According to PBEsol, CuZr2Sb3 (P-4m2) has a D(E) averaged from about 0.2 eV below to about 0.2 eV above EF of 0.602 states/eV per atom, a G_VRH of 51.35 GPa, a Hill-averaged Young's modulus of 132.2 GPa, a C11 of 158.2 GPa, a C12 of 77.59 GPa and a C13 of 72.52 GPa.
At the B3PW91 level, Ba2ZrSTe2Se (Immm) shows a calculated minimum vertical band gap of 1.010 eV.
At the r²SCAN+D4 level, C12H24N2Te2 (P-1) (remark: doubtful: it includes the strain energy of another functional's geometry) shows an enthalpy of formation of -0.12 eV atom⁻¹.
At the MS-B86bl level, C6H14Se5 (C2) (external pressure of 3 GPa) shows an effective mass of electrons of 0.94 m0.
At the r²SCAN+rVV10 level, C22H24S2 (P-1) (external pressure of 2 GPa) (remark: doubtful: the result may owe much to the strain of another method's geometry) shows a harmonic mean of the directional hole effective masses of 2.263 m0.
According to HSE06, orthorhombic perovskite yttrium orthoscandate (uniaxial strain ε = -2% along [001]) has a strong-absorption edge at α = 10 × 10⁴ cm⁻¹ of 6.668 eV, a R at 589 nm of 11.23 %, a n(589 nm) of 2.008, an optical constant k at λ = 589 nm of 0.000, a n(193 nm) of 2.667 and an optical constant k at λ = 193 nm of 0.012.
At the r2SCAN level, ErFeGa5 (P4/mmm) shows a calculated Eg of 0.00 eV.
At the PET-OMAD-S (machine-learned potential) level, Ba2GaTe4 (P21/m) shows an incompressibility of 25 GPa.